Rb2NaCrF5 (P4/mmm); DFT-HSE06; computed least direct gap: 4.09 eV; density: 3.53 g/cm³
Zr3Cd2B4 (P-3m1); DFT-r2SCAN; volume: 14.2 Å³ per atom